Computed values

r2SCAN+rVV10 predicts that polar α-In2Se3-type monolayer Ga2Se3 covered with a monolayer of ZrSe2 (1×1 on 1×1 cells, the polar layer strained to fit) (remark: not checked against measurements) has a magnitude of the electrostatic potential drop across a lone α-In2Se3-type Ga2Se3 layer on this lattice of 1.272 V.